1. Ta$_4$Mo$_4$S$_2$Se$_{13}$I (Cm, #8): r2SCAN+D3(BJ) density of states within about 0.4 eV of the Fermi energy 0.411 states/eV per atom
2. Ta4FePt (P4/mcc): HISS density of states within about 0.4 eV of the Fermi energy 0.597 states/eV per atom
3. Rh4Cu2B3 (Amm2): r²SCAN density of states within about 0.4 eV of the Fermi energy 0.291 states/eV per atom
4. YMn2B2 (I4/mmm): r²SCAN density of states within about 0.4 eV of the Fermi energy 0.449 states/eV per atom, spin polarization around the Fermi energy -17.94 %, largest atomic spin magnetic moment 2.207 μ_B
5. RhInBi (F-43m), Ir substituting for Rh, 1 in 8: MS-PBEl density of states within about 0.4 eV of the Fermi energy 0.440 states/eV per atom
6. Ca$_2$RhNiGe$_2$ (P-4m2, #115), neutral Ni vacancy defect (Vac$_{\mathrm{Ni}}$), cell size N$_{atoms}$ = 24: r²SCAN density of states within about 0.4 eV of the Fermi energy 0.667 states/eV per atom
7. Ti$_3$InS$_6$ (R-3, #148): DFT-LDA density of states within about 0.4 eV of the Fermi energy 0.412 states/eV per atom
8. Au3Sn2Sb2 (C2/m): GGA-PBEsol density of states within about 0.4 eV of the Fermi energy 0.415 states/eV per atom
9. PdZrMoSe$_6$ (Cm, #8): OFR2 density of states within about 0.4 eV of the Fermi energy 0.290 states/eV per atom
10. HfMoN$_2$ (Pnma, #62): HSE12s density of states within about 0.4 eV of the Fermi energy 0.196 states/eV per atom
11. Ti$_2$Ga (I4/mmm, #139): BEEF-vdW density of states within about 0.4 eV of the Fermi energy 0.846 states/eV per atom
12. ZrTiSe$_4$ (P2/m, #10): M06-SX density of states within about 0.4 eV of the Fermi energy 0.021 states/eV per atom
13. Ba2VO4 (Fmmm): vdW-DF density of states within about 0.4 eV of the Fermi energy 0.408 states/eV per atom, spin polarization around the Fermi energy 87.07 %
14. YRu$_4$P$_{12}$ (Im-3, #204), Sb-on-P substitution (Sb$_{\mathrm{P}}$), sublattice concentration 1/24: HISS (remark: doubtful: the average over energy may be far from the value at the Fermi level itself, and can even change the other way) density of states within about 0.4 eV of the Fermi energy 0.095 states/eV per atom
15. AgCu$_3$ (R-3m, #166): r2SCAN+SOC density of states within about 0.4 eV of the Fermi energy 0.280 states/eV per atom
16. Sc3Pd2Ge4 (C2/m): HSE density of states within about 0.4 eV of the Fermi energy 0.287 states/eV per atom
17. Co$_2$Ni$_3$Si$_{10}$ (I4/mmm, #139), Al-on-Si substitution (Al$_{\mathrm{Si}}$) (site 3 of 3), with 10% aluminum: AM05 density of states within about 0.4 eV of the Fermi energy 0.207 states/eV per atom
18. Fe3PdPtNi2 (P-1): HSE (remark: doubtful: the cells may be in different spin or electronic states, so their differences needn't come from the stated change) density of states within about 0.4 eV of the Fermi energy 0.379 states/eV per atom, spin polarization around the Fermi energy -45.94 %, largest atomic spin magnetic moment 3.345 μ_B
19. Co$_5$Ni$_2$Al$_7$ (C2/m, #12), neutral antisite Ni on the Al sublattice (Ni$_{\mathrm{Al}}$) (next to 6 Al, 6 Co and 2 Ni), cell size N$_{atoms}$ = 28: HSE density of states within about 0.4 eV of the Fermi energy 0.266 states/eV per atom, spin polarization around the Fermi energy 1.37 %, total magnetic moment per cell 11.02 μ_B, largest atomic spin magnetic moment 1.375 μ_B
20. Ca$_8$PtIn$_2$ (P-1, #2): GGA-PBEsol density of states within about 0.4 eV of the Fermi energy 0.752 states/eV per atom
21. MnCo$_2$CuN (P2/m, #10), Cd-on-Cu substitution (Cd$_{\mathrm{Cu}}$), sublattice concentration 1/6: r²SCAN density of states within about 0.4 eV of the Fermi energy 0.542 states/eV per atom, spin polarization around the Fermi energy -52.62 %, total magnetic moment per cell 38.99 μ_B, largest atomic spin magnetic moment 3.255 μ_B
22. Hf3Ti2C5 (C2/m): r2SCAN+SOC density of states within about 0.4 eV of the Fermi energy 0.132 states/eV per atom
23. TiNi2Te3 (P21/m): BEEF-vdW density of states within about 0.4 eV of the Fermi energy 0.864 states/eV per atom
24. YCo$_2$AlC (Cmcm, #63): GGA-PBEsol density of states within about 0.4 eV of the Fermi energy 0.623 states/eV per atom